With r2SCAN+D4, we obtain for a S-for-Se substitution (SSe) (3-fold site) in a sheet of Bi2Se2Te (25% S-doped) (remark: doubtful) an E_vac − E_CBM of 4.37 eV.
Calculations on the (11-20) surface of In3GaAs4 (P3m1) (10.5 Å film) with r2SCAN+D4 yield an E_surf of 0.58 J m-2.
Calculations on Al substituting for Ga in H3GaNF3 (C2) (1 in 6) with PET-OMat-S (machine-learned potential) yield a substitutional energy of -3.40 eV.
With PBEsol+DMFT, we obtain for Cr substituting for V in Nb3VS6 (P6322) (1 in 4) a maximum long-time d-shell magnetic moment in the paramagnetic phase of 2.942 μ_B and a largest instantaneous d-shell moment m_inst of 3.220 μ_B.
With PET-OMat-S (machine-learned potential), we obtain for monoclinic MnSi3Sn3V2 (#5) an E_f of 0.11 eV atom⁻¹.
With SevenNet-0 (machine-learned potential), we obtain for orthorhombic B4Mo2Zr (#71) a volume per atom of 10.3 Å^3/atom.
Calculations on a neutral Pd vacancy (VPd) in orthorhombic AgPd2Y5 (#69) (32 atoms per supercell) with HISS yield a mean density of states in a window of roughly ±0.4 eV centred on EF of 0.830 states/eV per atom.
With DFT-PBEsol, we obtain for triclinic Ag4In4Se5Te3 (#1) a mixing energy relative to AgInSe2 and AgInTe2 in the Pna21 structure of 8.801 meV per atom.